DFT results

crystal & symmetry & case & method & remark & isotropic part of the nitrogen-14 hyperfine tensor [MHz] & nitrogen-14 anisotropic hyperfine parameter (A∥ − a)/2 [MHz] \\
\hline
wurtzite AlN & P63mc & Cr on Al's site, charge -1, spin 2, about C3v symmetry, nucleus: N with 3 Al at 1.83 to 1.85 Å and 1 Cr at 2.07 Å, 2.07 Å from the atom with the most spin, mean of 3 alike & r2SCAN on HSE06 geometries & in a test radical the isotropic part was over 25% off the all-electron value & 0.32 & -0.40 \\